Si–Si bond cleavage in the silicon cluster model SiH(OH)2-SiH3 by HF2⁻ in the presence of NH4⁺ in aqueous solution, 3 more waters included explicitly, 1 mol dm⁻³ etchant with its components already associated, proceeds associatively by LC-ωPBE-D3(BJ)/SMD//B3LYP-D4 (remark: this method missed its lab check) -> Gibbs energy barrier at 25 °C (largest rise from the reactants or any minimum reached first) 78.4 kJ/mol, log10 of the Eyring rate per bond in s⁻¹ (25 °C, 1 mol/L of preassociated etchant) -0.9
diamond(111) fully terminated by H, one H per top-layer C atom, ordered monolayer of the alkene C10H20 (C-H* + R-CH=CH2 → C-CH2CH2R*, R = octyl), coverage 3.65 molecules nm⁻², 1 per surface cell by optB88-vdW on rev-vdW-DF2 geometries (remark: not checked against measurements) -> reaction energy per molecule (from the uncoated surface and the gas, negative if favourable) -1.12 eV
N2H4* → NH2NH* + H* on EtCp-precovered Ir(111) (1.9 EtCp/nm²), A = 1.61 nm² by RPBE//rev-vdW-DF2 (remark: any barrier to entering the layer is left out) -> energy of the transition state relative to the gas-phase reactant 0.50 eV
the reaction SiBr2I* → SiBr2* + I* on Si-terminated Mo5Si3(110) by rev-vdW-DF2 (remark: not checked against measurements) -> reaction energy (each species adsorbed separately) -1.03 eV
grain-boundary diffusion of P along the (11-24)[1-100] symmetric tilt boundary of hcp Ru by DFT (PBEsol) (remark: the same calculation in r2SCAN missed its lab check) -> migration barrier of the pair of substitutional P and a vacancy on Ru sites (along [1-100]) 1.99 eV, migration barrier of the pair of substitutional P and a vacancy on Ru sites (along [22-4-3]) 1.52 eV, migration barrier of the P interstitial or interstitialcy (along [1-100]) 2.62 eV, migration barrier of the P interstitial or interstitialcy (along [22-4-3]) 2.33 eV
the intermediate in the aqueous cleavage of the Si-Si bond of Si(OH)2-Si on an edge of a ten-atom cage cut from silicon and capped with H, as on a (100) face (a cluster model of silicon) by HF with H3O⁺, 3 further explicit waters, etchant at 1 mol/L, its parts already together, associative path; at this point: adduct by ωB97M-V/SMD//B3LYP-D4 -> Si-Si Wiberg bond order (bond to the leaving group) 0.73, intrinsic atomic orbital charge on the central Si 1.28 e, intrinsic atomic orbital charge on the leaving Si -0.19 e, Si-F Wiberg bond order (new bond) 0.42
AlH(CH3)2* → AlH(CH3)* + CH3* step on a mixed Al/Sc-terminated Al3Sc(111) slab carrying 5.2 co-adsorbed I per nm², A = 1.16 nm² by harmonic transition-state theory on rev-vdW-DF2 (remark: this method missed its lab check on clean surfaces' barriers; only an estimate, as no saddle converged) -> log10 of the backward rate constant in s⁻¹ (300 °C, per site at unit coverages) 4.5, log10 of the reaction probability per collision from the gas (300 °C, if the layer doesn't block it) -3.9
hexagonal Ga1 N1 in P63mc, (10-10) cleavage with O occupying interstitial sites on the fracture plane, wurtzite-type, 1 O per 4 planar primitive cells (1.51 at./nm²), electrically neutral cell, fracture through the 1.84 Å gap between atomic planes, Ga and N in the outermost layer of each face by DFT (r2SCAN) (remark: not checked against measurements) -> change in the relaxed work of separation per O atom (its segregation energy from the crystal to the new surface, negative if it embrittles) -2.14 eV, relative change in the relaxed work of separation (from the pure crystal's) -14.0 %, relaxed work of separation (both faces together) 3.19 J/m²
perovskite SrTiO3 with 4 Sr replaced by Ba in a supercell of 8 formula units, one quasi-random cell, (111) film clamped to the lattice of SrRuO3, space group Cc by DD-PBE0 on r²SCAN+rVV10 geometries (remark: not checked against measurements; for one orientation of the dopants) -> calculated band gap 3.5 eV
a-Si2N2O (1.7 NH2 nm⁻², 3.4 OH nm⁻², 3.4 NH nm⁻²), etch step (*O)Si(OH)3 + H2O(g) + H2O(g) → *OH + H2O(g) + Si(OH)4(g) (H2O breaking the last Si-O back bond, with a second H2O as the proton's relay; once the site has reacted with 2 H2O), Si site, reactant r(Si-O) = 1.62, 1.63, 1.63, 1.68 Å, rupture of the 1.68 Å bond, A_cell = 1.18 nm² by RPBE//r²SCAN+rVV10 (remark: r2SCAN+rVV10 missed its lab check on barriers; a higher saddle may lie on the way; its edge-sharing tetrahedra may be unusually reactive; one patch of a glass that a learned potential made; one site of one small amorphous model; the saddle covers only a later part of the step; the saddle covers only part of the step; the surface is metastable, as it has a lower form) -> reverse barrier (from the adsorbed products) 2.83 eV
zinc-blende GaAs in F-43m, pair made of a sulfur atom occupying an arsenic lattice site and a vacancy on the gallium sublattice, spin-1/2 center with charge -1, near-Cs symmetry by PBEsol on HSE06 geometries -> net spin on all the As atoms 0.81 electrons, net spin on all the Ga atoms 0.18 electrons, net spin on all the S atoms 0.01 electrons
H-terminated Si(111) (one H per surface Si) after addition of 3.5 HCl per nm², recoil ejection of SiH3 from the surface, whole SiH3 group kicked along the outward surface normal, 1 Si–Si bond to the surface, group's Si atom 0.89 Å below the topmost atom, 1.15 nm² cell, 0 K by DFT (r2SCAN) -> length of its Si-Si bond to the surface (before the kick) 2.35 Å, mean Si-H bond length within the group (before the kick) 1.48 Å, total Bader charge of the group (before the kick) 0.11 e
bixbyite In2O3 in Ia-3, Al on In's site next to W on In's site, in its lowest form at each charge by hybrid DFT (HSE06) (remark: not checked against measurements) -> slope of the formation energy with tensile biaxial strain in the (001) plane (charge +3, Fermi level at the valence band top, minimum over orientations) 91 meV/%, slope of the formation energy with tensile biaxial strain in the (001) plane (charge +3, Fermi level at the valence band top, maximum over orientations) 120 meV/%, slope of the formation energy with tensile strain under uniaxial stress along [110] (charge +3, Fermi level at the valence band top, minimum over orientations) 27 meV/%, slope of the formation energy with tensile strain under uniaxial stress along [110] (charge +3, Fermi level at the valence band top, maximum over orientations) 43 meV/%
Al(N(CH3)2)2Cp adsorbate on Al-terminated NiAl(100) by rev-vdW-DF2 (remark: this method missed its lab check; an adsorbate's ring lies on the surface, and has nearly left its metal) -> formation energy (against Al(N(CH3)2)2Cp(g)) -4.31 eV, formation energy (against Al(s), CH4(g), NH3(g) and H2(g)) 4.92 eV
amorphous 1:4:1 indium-gallium-zinc oxide, O atom (bonded to 3 Ga at 1.86 to 1.88 Å) (the higher in coupling of 2 such), pristine structure from quench run 4 by LAK on r²SCAN geometries (remark: such values missed their lab check; a learned potential made the glass) -> quadrupole coupling C_Q of ¹⁷O 6.11 MHz
4H-SiC in P63mc, pair made of an arsenic atom occupying a silicon lattice site and a magnesium atom occupying a silicon lattice site, 4H polytype, charge +1, spin 1, on the hexagonal site of Si and the quasi-cubic site of Si, about Cs symmetry, nucleus: Si with 4 C at 1.85 to 1.89 Å, 3.77 Å from the atom with the most spin, mean of 2 alike by r²SCAN on HSE06 geometries (remark: the isotropic part lacks core polarization) -> isotropic ²⁹Si hyperfine coupling a 12.1 MHz, axial ²⁹Si hyperfine coupling b (A∥ = a + 2b) -1.05 MHz
non-crystalline InGaZnO4 carrying 6.9 OH per nm² of surface, O atom (in Br2HOSn; bonded to H and Sn, and to Ga of the surface) of the adsorbed product of the step O-SnBr3* + H2O → O-SnBr2(OH)* + HBr (earlier: SnBr4 binds at O-H and loses Br as HBr), 0.86 nm⁻² coverage by HSE06 ΔSCF on r²SCAN+rVV10 geometries (remark: its lab check passed, but had no case like this; one small patch, and a learned potential made the glass; the surface is metastable, as it has a lower form; the product may have lower forms) -> core-level O 1s binding energy (from the vacuum level of the adsorbate-free surface, calibrated to one measured line) 536.99 eV, core-level O 1s binding-energy shift (relative to the substrate's own line) 2.46 eV
monoclinic HfO2 in P21/c, Cr on Hf's site, charge -1, 3 unpaired electrons, no free-carrier scattering, 1e20 defects/cm³, 300 K, relaxation-time approximation by PBEsol (partly with r²SCAN force constants) + T-matrix and Boltzmann transport (remark: the same calculation in r2SCAN missed its lab check on dopants that give free carriers; the defect's scattering is probably a little low; leaves out scattering by the defect's spin or reorientation; the host's anharmonic force constants fit less well than usual) -> phonon frequency (below which 50% of the heat is carried) 2.2 THz, phonon mean free path (below which 50% of the heat is carried) 43 nm
non-crystalline SiO2 having 1.4 free OH groups per nm² of surface, recoil ejection of Si from the surface, individual trajectory of silicon recoiling perpendicularly outward from 1.27 Å below the slab's highest atom, initial kinetic energy 23.43 eV, 4 Si–O bonds to the surface, 0 K, 1.45 nm² cell by r²SCAN molecular dynamics (remark: a learned potential made the glass) -> magnetic moment within the Si's atomic spheres (at 4.35 fs) 0.00 μB, magnetic moment within the Si's atomic spheres (at 9.1 fs) 0.29 μB, magnetic moment within the Si's atomic spheres (at 13.36 fs) 0.22 μB, magnetic moment within the Si's atomic spheres (at 19.13 fs) 0.01 μB, magnetic moment within the Si's atomic spheres (at 25.94 fs) 0.04 μB, magnetic moment within the Si's atomic spheres (at 32.88 fs) 0.19 μB
amorphous 1:3:2 indium-gallium-zinc oxide, O atom (of those within 4 Å) whose 1s level changes most at an O vacancy (charge 0) by r²SCAN with half a core hole (remark: such values missed their lab check; a learned potential made the glass; some sites include a lasting rearrangement of the glass) -> onset of the O K-edge absorption (where the cross-section reaches 0.25 Mb, with 1 eV broadening, calibrated to ZnO's measured peak, mean over the 4 sites where it's bonded to 1 In, 2 Ga and 1 Zn) 531.99 eV, onset of the O K-edge absorption (where the cross-section reaches 0.25 Mb, with 1 eV broadening, calibrated to ZnO's measured peak, mean over the 3 sites where it's bonded to 1 In, 1 Ga and 1 Zn) 531.97 eV, centroid of the O K-edge absorption (over 528 to 548 eV, with 1 eV broadening, calibrated to ZnO's measured peak, mean over 32 sites) 539.00 eV, centroid of the O K-edge absorption (over 528 to 548 eV, with 1 eV broadening, calibrated to ZnO's measured peak, lowest of 32 sites) 538.56 eV, centroid of the O K-edge absorption (over 528 to 548 eV, with 1 eV broadening, calibrated to ZnO's measured peak, highest of 32 sites) 539.47 eV
HfZrO4 in Pc, vacancy of O next to a vacancy of O, on the O site with 2 Hf + 2 Zr neighbours at a mean 2.19 Å and the O site with 2 Hf + 2 Zr neighbours at a mean 2.19 Å, net spin 1 μB at charge +1 and 0 μB at charge 0, in a metastable form at charge +1 by HISS (remark: the host also self-traps holes; such values missed their lab check) -> vertical emission energy if radiative (hole capture at charge 0) 3.74 eV, vertical photoionization energy (hole release from charge +1) 5.40 eV
cubic N1 W1 in Pm-3m, Br_i migration, resting state: Br_N + kicked-out N by RPBE + harmonic transition-state theory on rescaled r²SCAN geometries and vibrations (remark: not checked against measurements; the lowest interstitial has a host atom off its site, which may take a high barrier to reach; in the undisturbed crystal it would dissolve less, bind to vacancies much more strongly and perhaps move faster; the small cell strains the interstitial, raising its energy; one saddle of the network is mostly a move of host atoms, with an assumed prefactor; a lower path may have been missed; most of the impurity would be trapped at vacancies, so a measured diffusivity would be lower) -> log10 of the diffusivity in m²/s (100 °C) -70.7, log10 of the diffusivity in m²/s (400 °C) -42.9, log10 of the diffusivity in m²/s (800 °C) -30.0, activation energy of diffusion (Arrhenius slope at 400 °C) 4.62 eV, log10 of the diffusion prefactor D0 in m²/s (400 °C) -8.3
bare MgO(100) slab, one impact of a neutral 5 eV H atom, incident along the normal, aimed at a point 0.1 Å from the highest Mg atom, on a line that passes 0.10 Å from Mg at the top and 0.09 Å from O 2.1 Å below the top, slab at 0 K, at the moment of the greatest force on the projectile by RPBE on r²SCAN geometries (remark: not checked against measurements; one trajectory, not a mean) -> potential energy (relative to the slab at rest and the projectile far away) 4.94 eV
cubic Al2 Au1 in Fm-3m, unsupported Ø 1.16 nm nanowire with [110] axial orientation, made, 25 atoms per unit cell, composition Al16Au9 by DFT (r2SCAN) (remark: this method missed its lab check on elements' work functions) -> work function 4.29 eV